Calculated properties

triclinic Re(NH$_{3}$)$_{2}$O(OH)$_{2}$·2H$_{2}$O in #2 / HSE06+D3 (remark: the magnetic order is undecided) / maximum atomic magnetic moment μ$_{max}$: 1.22 Bohr magnetons / μ_0M_s: 0.07 T / E(lowest non-FM order) − E(FM): 0.0 meV per magnetic atom
monoclinic NiCuNa$_{2}$F$_{6}$ in #14 / r2SCAN / maximum atomic magnetic moment μ$_{max}$: 1.69 Bohr magnetons / μ_0M_s: 0.00 T / E(lowest non-FM order) − E(FM): -34 meV per magnetic atom